Computed values

ZrAl<sub>2</sub>Ba<sub>3</sub>O<sub>8</sub> [Cm, monoclinic], keeping the Ba<sub>3</sub>Al<sub>2</sub>TiO<sub>8</sub> lattice by DFT (PBEsol) → average nearest-neighbor distance 2.045 Å, average Zr-site bond length (5 nearest neighbors) 2.260 Å
Ni<sub>2</sub>PdCo<sub>3</sub>Fe<sub>2</sub> [Pmm2, orthorhombic], [001], [010] shear strain component = +1.2% by DFT (PBE) → average nearest-neighbor distance 2.496 Å, shortest Co–neighbor distance in the first coordination shell 2.471 Å, largest Co–ligand distance in the first coordination shell 2.629 Å
Pb<sub>4</sub>NF<sub>4</sub>Cl [Cm, monoclinic], keeping the Sn<sub>4</sub>NF<sub>4</sub>Cl lattice by rVV10 → average nearest-neighbor distance 2.312 Å, mean first-shell distance ⟨R⟩ for the Pb site 2.377 Å
HfSnS4 [P-3m1], +1.6% uniaxial strain along [11-20], other dimensions held by r²SCAN+D3(BJ) → average nearest-neighbor distance 2.548 Å, shortest S–neighbor distance in the first coordination shell 2.537 Å, largest S–ligand distance in the first coordination shell 2.578 Å
NbKO<sub>3</sub> [Amm2, orthorhombic], under biaxial strain of +2% in the (100) plane, other dimensions fixed by DFT (PBEsol) → average nearest-neighbor distance 2.070 Å, shortest Nb–neighbor distance in the first coordination shell 1.869 Å, largest Nb–ligand distance in the first coordination shell 2.244 Å
Co<sub>4</sub>TaScLi<sub>2</sub> [R-3m, rhombohedral], keeping the Li<sub>2</sub>ScTaRh<sub>4</sub> lattice by DFT (PBE) → average nearest-neighbor distance 2.565 Å, mean first-shell distance ⟨R⟩ for the Co site 2.765 Å
MnKH<sub>3</sub> [Pm-3m, cubic], keeping the RbMnH<sub>3</sub> lattice by DFT (PBEsol) → average nearest-neighbor distance 2.157 Å, average K-site bond length (12 nearest neighbors) 2.817 Å
HfMoSe₂Te₂, ultrathin sheet by DFT (PBEsol) → average nearest-neighbor distance 2.628 Å, thickness t measured between outermost atomic centres 3.555 Å, length of lattice vector a 3.557 Å, cell parameter along the b axis 6.108 Å, average Mo-site bond length (6 nearest neighbors) 2.658 Å
TaRu2Al [P4/mmm], +1.5% shear strain between [100] and [001] by r2SCAN meta-GGA → average nearest-neighbor distance 2.645 Å, shortest Ta–neighbor distance in the first coordination shell 2.669 Å, largest Ta–ligand distance in the first coordination shell 2.694 Å
ordered Cd<sub>0.2</sub>Zn<sub>0.8</sub>S<sub>0.2</sub>Se<sub>0.8</sub> [Imm2, orthorhombic], [001], [100] shear strain component = +3.6% by r2SCAN meta-GGA → average nearest-neighbor distance 2.422 Å, shortest Zn–neighbor distance in the first coordination shell 2.332 Å, largest Zn–ligand distance in the first coordination shell 2.476 Å
ordered Ba<sub>0.5</sub>Sr<sub>0.5</sub>Hf<sub>0.5</sub>Zr<sub>0.5</sub>O<sub>3</sub> [F-43m, cubic], keeping the BaSrHfTiO<sub>6</sub> lattice by DFT (PBE) → average nearest-neighbor distance 2.211 Å, average Zr-site bond length (6 nearest neighbors) 2.042 Å
ZnNaHBr₂ [Pmmm], on the lattice of NaZnHCl2 by DFT (PBEsol) → average nearest-neighbor distance 2.297 Å, average Br-site bond length (2 nearest neighbors) 2.570 Å
BiLiCl<sub>4</sub>, two-dimensional crystal, both in-plane lattice constants changed by -1.5% by DFT (PBE) → average nearest-neighbor distance 2.665 Å, thickness t measured between outermost atomic centres 3.161 Å, shortest Cl–neighbor distance in the first coordination shell 2.615 Å, largest Cl–ligand distance in the first coordination shell 2.768 Å
ordered Si<sub>0.75</sub>Ge<sub>0.25</sub>O<sub>2</sub> [Pmmm, orthorhombic], +1.5% [100] uniaxial strain, lateral dimensions fixed by r2SCAN meta-GGA → average nearest-neighbor distance 1.793 Å, shortest O–neighbor distance in the first coordination shell 1.771 Å, largest O–ligand distance in the first coordination shell 1.887 Å
shandite-type Pb<sub>2</sub>Pd<sub>3</sub>S<sub>2</sub>, +2% [11-20] uniaxial strain, lateral dimensions fixed by DFT (PBEsol) → average nearest-neighbor distance 2.502 Å, shortest Pd–neighbor distance in the first coordination shell 2.331 Å, largest Pd–ligand distance in the first coordination shell 2.333 Å
CrBiO<sub>3</sub> [R32, rhombohedral], -3% [0001] uniaxial strain, lateral dimensions fixed by DFT (PBEsol) → average nearest-neighbor distance 2.050 Å, shortest Bi–neighbor distance in the first coordination shell 2.250 Å, largest Bi–ligand distance in the first coordination shell 2.460 Å